DFT results

a-InGaO (In:Ga = 1:2), O atom (bonded to 1 In and 2 Ga at 1.87 to 2.10 Å), quenched structure 2, no defects
functional: HSE06 on r2SCAN geometries
remark: such values missed their lab check; a learned potential made the glass
quadrupole coupling C_Q of ¹⁷O: 5.35 MHz